{"compound": "TaCd", "space_group": "Cmme", "method": "GGA-PBEsol", "electronic density of states near the Fermi level (within about 0.2 eV) [states/eV per atom]": 0.505, "average Fermi velocity [10⁵ m/s]": 5.011}